DFT results

rubidium cerium copper fluoride (Rb2CeCu3F12) (Cm) by r2SCAN => hull distance 47 meV/atom, energy of cohesion 4.24 eV atom⁻¹, mass per unit volume 4.19 g/cc
Zn$_{2}$GaAl (C2/m) by r2SCAN => C46 -16.6 GPa
Rb6HCl5 (C2/m) by r²SCAN+rVV10 shifted to the HSE06 gap => E$_{onset}$ (direct absorption, α = 1/μm) 4.89 eV, theoretical absorption onset relative to the band gap 0.15 eV, E$_{onset}$ (direct absorption, α = 10/μm) 5.21 eV, direct optical absorption coefficient α at λ = 589 nm 0.00 per μm, ideal PCE at 0.5 μm absorber thickness (direct transitions only) 0.0 %
Cs$_{4}$Ce$_{3}$PuSe$_{8}$ (R$\bar{3}$m) by r²SCAN+rVV10 => ΔH$_{f}$ -1.97 eV atom⁻¹
Hf4Ni15Sn (P4/mmm) by r2SCAN => average Bader volume of Hf 11.9 Å^3, average Bader volume of Ni 12.6 Å^3, average Bader volume of Sn 14.9 Å^3
Ru$_{2}$TiIn (P4/mmm) by r2SCAN => number of electrons in occupied 5p states per In atom 2.1, band center ε_5p − E$_{F}$ of occupied In states -3.38 eV
CuZnAuF$_{6}$ (C2/c) by r2SCAN => minimum copper–fluorine bond distance d$_{min}$ 1.89 Å, minimum zinc–fluorine bond distance d$_{min}$ 1.99 Å, minimum gold–fluorine bond distance d$_{min}$ 2.08 Å
Ba2Ca(VO)2(PO4)4 (Pc) by HSE06 => theoretical minimum vertical gap between the valence and conduction bands 3.32 eV, theoretical SOC-corrected band gap 3.29 eV
PrPtSn (P$\bar{6}$2m) by r2SCAN => number of electrons in occupied 5p states per Sn atom 2.8, band center ε_5p − E$_{F}$ of occupied Sn states -3.11 eV
Cs$_{3}$Pu$_{2}$Br$_{7}$ (Cmmm) by r²SCAN+rVV10 => ΔH$_{f}$ -1.89 eV atom⁻¹
Ca4YIn5 (P4/mmm) by r2SCAN => mean atomic volume 27.9 Å³ per atom
BaPdIn$_{3}$ (Cmcm) by r2SCAN => unscreened Drude plasma energy 3.87 eV, lowest of the three principal unscreened plasma energies 3.43 eV, energy of the lowest-lying plasmon 10.35 eV, Q$_{LSP}$ (−ε′/ε″) at 633 nm 0.64, solar absorptance of an opaque sample 38 %, T$_{vis}$ of a 10 nm film 38 %
SrMnBi$_{2}$ (I4/mmm) by r²SCAN+rVV10 => partial DOS of Sr 4d states at E$_{F}$ per eV and Sr atom 0.29, partial DOS of Mn 3d states at E$_{F}$ per eV and Mn atom 0.033, partial DOS of Bi 6s states at E$_{F}$ per eV and Bi atom 0.005, partial DOS of Bi 6p states at E$_{F}$ per eV and Bi atom 0.20
Cs$_{3}$SrPu$_{2}$Br$_{9}$ (P$\bar{3}$m1) by r²SCAN+rVV10 => absolute value of the spin moment μ$_{S}$ at the Pu site (SOC included) 5.29 μB, total spin mag. moment incl. SO coupling 11.67 μB per formula unit
Na$_{5}$Sm$_{4}$Si$_{4}$O$_{16}$F (I$\bar{4}$) by r²SCAN shifted to the HSE06 gap (remark: 4f levels left out) => E$_{onset}$ (direct absorption, α = 1/μm) 6.83 eV, theoretical absorption onset relative to the band gap 0.36 eV, E$_{onset}$ (direct absorption, α = 10/μm) 7.51 eV, direct optical absorption coefficient α at λ = 589 nm 0.00 per μm, ideal PCE at 0.5 μm absorber thickness (direct transitions only) 0.0 %
pyrochlore Nd$_{2}$Tc$_{2}$O$_{7}$ by r²SCAN shifted to the HSE06 gap => E$_{onset}$ (direct absorption, α = 10/μm) 3.27 eV, direct optical absorption coefficient α at λ = 589 nm 0.00 per μm, ideal PCE at 0.5 μm absorber thickness (direct transitions only) 3.8 %
K$_{3}$PaSn$_{2}$O$_{6}$ (P$\bar{3}$m1) by r2SCAN => number of electrons in occupied 3p states per K atom 6.0, occupied K 3p band center relative to the valence band maximum -12.99 eV, number of electrons in occupied 6d states per Pa atom 1.7, occupied Pa 6d band center relative to the valence band maximum -3.43 eV, number of electrons in occupied 5f states per Pa atom 1.5, occupied Pa 5f band center relative to the valence band maximum -2.47 eV
potassium neodymium actinium telluride (K2NdAcTe4) (P2/m) by r²SCAN+rVV10 => ΔH$_{f}$ -1.71 eV atom⁻¹
HfTaMoO$_{6}$ (P$\bar{3}$1c) by r²SCAN+U => m$_{h}$* (ab plane) 11 m0, hole mass parallel to the c-axis 16 m0
Ca$_{2}$AuSi (P2$_{1}$/m) by r2SCAN => absorptive part of the interband relative permittivity at 3 eV 8.4, absorptive part of the interband relative permittivity at 5 eV 5.1
Rb$_{2}$NiI$_{5}$ (I4mm) by r²SCAN+U+rVV10 => plasma energy ħω_p 0.44 eV, Fermi velocity v$_{F}$ (rms) 2.17 ×10⁵ m/s, electrical resistivity times electron MFP 625 ×10⁻¹⁶ Ω m², ω$_{p}$,min 0.21 eV, maximum plasma energy ħω_p 0.52 eV, resistivity–mean free path product along the best axis 466 ×10⁻¹⁶ Ω m²
VNi$_{2}$Pt$_{2}$ (C2/m) by r2SCAN => unscreened Drude plasma energy 3.71 eV, lowest of the three principal unscreened plasma energies 3.30 eV, energy of the lowest-lying plasmon 23.68 eV, Q$_{LSP}$ (−ε′/ε″) at 633 nm 0.23, solar absorptance of an opaque sample 32 %, T$_{vis}$ of a 10 nm film 10 %
Ba8AgGa2 (C2/m) by r2SCAN => ΔH$_{f}$ -0.22 eV atom⁻¹
CaAu$_{2}$Ge$_{2}$ (I4/mmm) by r2SCAN => magnitude of e²qQ/h at the Ge site 35.3 MHz, highest nuclear quadrupole resonance frequency of germanium 5.89 MHz
La$_{4}$Pt$_{7}$ (C222) by r2SCAN => L* 71, a* -2, colour coordinate b* -1, chroma C* 2
CuMnNp$_{2}$O$_{8}$ (P$\bar{1}$) by r²SCAN+U => number of electrons in occupied 3d states per Cu atom 9.2, occupied Cu 3d band center relative to the valence band maximum -2.23 eV, number of electrons in occupied 3d states per Mn atom 4.9, occupied Mn 3d band center relative to the valence band maximum -4.00 eV, number of electrons in occupied 6d states per Np atom 1.5, occupied Np 6d band center relative to the valence band maximum -4.20 eV
Li$_{3}$VO$_{4}$·8H$_{2}$O (P1) by r²SCAN+rVV10 => splitting of the top two valence bands 0.01 eV
Au2SiSb (R-3m) by r2SCAN => maximum ρλ over the transport axes 10.2 ×10⁻¹⁶ Ω m²
BaPt2Sb2 (C2/m) by r2SCAN => number of electrons in occupied 5p states per Ba atom 6.0, band center ε_5p − E$_{F}$ of occupied Ba states -13.54 eV, number of electrons in occupied 5d states per Pt atom 9.2, band center ε_5d − E$_{F}$ of occupied Pt states -3.42 eV, number of electrons in occupied 5s states per Sb atom 1.7, band center ε_5s − E$_{F}$ of occupied Sb states -9.78 eV
PaO(PO$_{4}$) (C2/c) by r2SCAN => electron density-of-states effective mass 33 m0, effective density of states for electrons at T = 300 K 4.8e+21 cm⁻³, gap to the next-higher conduction band 0.00 eV, hole effective mass 3.6 m0, hole DOS mass m$_{dh}$ 9.8 m0, N$_{v}$ at 300 K 7.7e+20 cm⁻³
Y$_{2}$PdSe (Cmcm) by r2SCAN => real part ε$_{1}$ of the complex permittivity for 633 nm light 0.32, imaginary permittivity ε″ at 633 nm 9.4
scolecite (CaAl$_{2}$Si$_{3}$O$_{10}$·3H$_{2}$O) by r2SCAN => number of electrons in occupied 3p states per Al atom 0.7, occupied Al 3p band center relative to the valence band maximum -3.25 eV, number of electrons in occupied 1s states per H atom 0.3, occupied H 1s band center relative to the valence band maximum -6.27 eV, number of electrons in occupied 3p states per Si atom 0.9, occupied Si 3p band center relative to the valence band maximum -3.96 eV